Calculations on a freestanding sheet of NbWS2Se2 (Cm, no. 8) (2 layers) with DFT (r2SCAN) (remark: doubtful) yield a work function of 5.95 eV.
Calculations on the V(Sb)^{×} defect in LaSbTe (P4/nmm, no. 129) (24-atom cell, from the pure elements) with PET-OMat-S (machine-learned potential) yield a defect formation energy of 1.14 eV.
Calculations on GaB2As3 (P3m1, no. 156) with DFT (r2SCAN) yield a density of states within about 0.4 eV of the Fermi level of 0.064 states/eV per atom.
Calculations on the (110) facet of ordered In0.25Al0.75 (Pmmm, no. 47) (4.8 Å film) with DFT (PBE) (remark: doubtful) yield a density of states within about 0.2 eV of the Fermi level of 0.545 states/eV per atom.
With DFT (PBEsol), we obtain for a neutral Sn-on-Si antisite (next to 4 Sn) in Sn3Ge4Si3 (R3m) (30-atom cell, from the pure elements) a defect formation energy of 0.11 eV.
Calculations on a neutral O vacancy in α-NaAlO2 (R-3m) (under +1.2% of biaxial strain in the (0001) plane (on the ordered crystal's own axes), 28-atom cell, from the pure elements) with PBE+D3(BJ) (remark: doubtful: it includes the strain energy of another functional's geometry) yield a defect formation energy of 6.87 eV.
With DFT (PBEsol), we obtain for O substituting for N (site 3 of 3) in Sc5InN6 (P-3m1) (1 in 18) a calculated widest gap near the Fermi level of 0.375 eV and a calculated gap between filled and empty levels of 0.000 eV.
With DFT (LDA), we obtain for the (10-10) surface of VMoN2 (P-3m1) (7.3 Å film) a density of states within about 0.2 eV of the Fermi level of 0.658 states/eV per atom.
Calculations on the (100) surface of Ga3P2As (I-4m2) (3.9 Å film) with DFT (PBEsol) yield an ionization energy of 5.31 eV.
Calculations on the Mo(Al)^{×} defect (next to 10 Al and 2 Mo) in MoAl5 (R-3c, no. 167) (48-atom cell) with DFT (PBE) yield a density of states within about 0.4 eV of the Fermi level of 0.305 states/eV per atom.
With GLLB-SC, we obtain for WMoS2Se2 (Cm, no. 8) a hole mass (harmonic mean over directions) of 0.803 m_e.
Calculations on a freestanding sheet of CdGeBrCl5 with optB88-vdW (remark: doubtful) yield an ionization energy of 7.46 eV.
With DFT (PBEsol), we obtain for the (11-20) facet of ScCuS2 (P3m1, no. 156) (3.7 Å film) a mean distance to the nearest neighbour of 2.271 Å, a distance between the film's outermost nuclei of 2.409 Å and a shortest distance between two atoms of 2.218 Å.
Calculations on the (11-20) facet of In2GaAl2As5 (R3m, no. 160) (6.2 Å film) with DFT (LDA) yield an ionization energy of 5.27 eV.
With rVV10, we obtain for Zr5GaSn3 (P63/mcm, no. 193) a density of states within about 0.4 eV of the Fermi level of 0.608 states/eV per atom.
Calculations on the La(Ba) defect in Ba2CaWO6 (barium calcium tungstate) (I4/m, no. 87) (1 in 6) with DFT (r2SCAN) (remark: doubtful: it includes the strain energy of another functional's geometry) yield a substitution energy of 0.05 eV.
Calculations on RuPt2NiAl4 (Pmmm) with PET-OMat-S (machine-learned potential) yield a bulk modulus of 182 GPa.
With PBE+D3(BJ), we obtain for a freestanding sheet of Hf3TaS3Se5 (Pm, no. 6) (1 layer) an energy of formation of -1.21 eV/atom.
Calculations on the (11-20) facet of L11 NiCu (R-3m, no. 166) (7.4 Å film) with DFT (PBEsol) yield a density of states within about 0.2 eV of the Fermi level of 0.998 states/eV per atom.
Calculations on the In(Sn) defect in orthorhombic tin(II) sulfide (Pnma, no. 62) (12.5% In) with rev-vdW-DF2 yield a calculated widest gap near the Fermi level of 0.241 eV and a calculated gap between filled and empty levels of 0.000 eV. Experimentally, undoped SnS (herzenbergite, Pnma) has a band gap of 1.1 eV (indirect).
With DFT (PBEsol), we obtain for Mg5CdS6 (P31m) a highest zone-centre vibration of the computed cell of 347.6 cm⁻¹ and an energy of mixing from CdS and MgS in the P63mc structure of 0.568 meV/atom.
Calculations on ordered Si0.5Ge0.5 (Pmma, no. 51) with HSE06@PBE yield a calculated widest gap near the Fermi level of 0.917 eV and a calculated gap between filled and empty levels of 0.917 eV. Experimentally, Si0.5Ge0.5 (alloy, amorphous) has an optical gap of 1.43 eV (film, hydrogenated a-Si,Ge:H, about 50 at.% Ge, magnetron sputtered, Tauc plot).
With DFT (PBE), we obtain for the (10-10) facet of SiPb (P63mc, no. 186) (3.8 Å film) an ionization energy of 4.71 eV.
With DFT (LDA), we obtain for the (10-10) facet of MoB2 (molybdenum diboride) (P63/mmc, no. 194) (7.6 Å film) a work function of 4.83 eV.
With DFT (PBEsol), we obtain for Pb substituting for As (next to 3 Hf and 6 Ru) in Hf3Ru3As2P (P3) (1 in 6) a lattice constant a of 6.469 Å, a lattice constant c of 3.939 Å, a mean distance from the doped site to its 9 nearest neighbours of 2.737 Å and a change in volume per atom of 2.581 %.
With DFT (PBE), we obtain for the In(Al) defect in CuAlSi2N4 (I-4, no. 82) (1 in 4) a substitution energy of 3.43 eV.
With PET-OMat-S+D3(BJ) (machine-learned potential), we obtain for In4AlAs2Sb3 (R3m) (remark: without LO-TO splitting) a top optical phonon of 314 cm-1.
Calculations on the (110) facet of ScNbGa2 (P4/mmm, no. 123) (10.2 Å film) with DFT (PBEsol) yield a work function of 3.76 eV.
Calculations on the (100) surface of W2Ga5 (P4/mbm) (4.5 Å film) with DFT (PBE) (remark: doubtful: it includes the strain energy of another functional's geometry) yield a surface energy of 1.28 J/m2.
Calculations on MgLa2O4 (I4/mmm, no. 139) with DFT (PBEsol) yield a lattice constant a of 3.873 Å, a lattice constant c of 12.44 Å, a density of 6.514 g/cm³, a mean distance to the nearest neighbour of 2.121 Å and a mean distance from Mg to its 4 nearest neighbours of 1.937 Å.
With DFT (PBE), we obtain for a (0001)-oriented film of AlN (aluminum nitride) (about 15 Å thick, with Sc for the outermost Al) an ionization energy of 3.59 eV.
Calculations on the S(i)^{×} defect in InGa3Se3S (P3m1, no. 156) (32-atom cell) with HSE06@PBE (remark: doubtful) yield a calculated widest gap near the Fermi level of 1.368 eV.